- BaLa3Al2 (space group Pmc21): r²SCAN number of electrons in occupied 3p states per Al atom 2.3, DOS-weighted average of E − EF over occupied Al 3p states -1.19 eV
- LiScTeSe (space group P3m1): r2SCAN+rVV10 number of electrons in occupied 3d states per Sc atom 1.6, number of electrons in occupied 5s states per Te atom 1.7, VBM-referenced center of mass of the occupied Te 5s partial DOS -10.75 eV, number of electrons in occupied 5p states per Te atom 4.9, VBM-referenced center of mass of the occupied Te 5p partial DOS -2.28 eV, number of electrons in occupied 4p states per Se atom 4.9
- Ba6CuIn2N (space group C2/m): r²SCAN number of electrons in occupied 5p states per Ba atom 6.0, DOS-weighted average of E − EF over occupied Ba 5p states -14.08 eV, number of electrons in occupied 3d states per Cu atom 9.9, DOS-weighted average of E − EF over occupied Cu 3d states -3.15 eV, number of electrons in occupied 5s states per In atom 1.7, DOS-weighted average of E − EF over occupied In 5s states -4.71 eV
- ZrPdAs2 (space group P4/nmm): r²SCAN number of electrons in occupied 4p states per As atom 3.5, DOS-weighted average of E − EF over occupied As 4p states -3.95 eV
- Ba3SrCu (space group P21/m): r²SCAN number of electrons in occupied 5p states per Ba atom 6.0, DOS-weighted average of E − EF over occupied Ba 5p states -14.57 eV, number of electrons in occupied 3d states per Cu atom 9.9, DOS-weighted average of E − EF over occupied Cu 3d states -2.78 eV
- ordered CdTe0.5S0.5 (space group P3m1): r2SCAN+rVV10 number of electrons in occupied 3p states per S atom 5.2, VBM-referenced center of mass of the occupied S 3p partial DOS -2.97 eV
- Ba3In2WO9 (space group Immm): r²SCAN number of electrons in occupied 5p states per Ba atom 5.9, VBM-referenced center of mass of the occupied Ba 5p partial DOS -10.98 eV, number of electrons in occupied 5s states per In atom 0.5, VBM-referenced center of mass of the occupied In 5s partial DOS -5.55 eV, number of electrons in occupied 5p states per In atom 0.7, VBM-referenced center of mass of the occupied In 5p partial DOS -3.69 eV
- BaBiCoO4 (space group P-1): r2SCAN+U number of electrons in occupied 3d states per Co atom 6.9, VBM-referenced center of mass of the occupied Co 3d partial DOS -4.06 eV, number of electrons in occupied 2p states per O atom 5.1, VBM-referenced center of mass of the occupied O 2p partial DOS -2.24 eV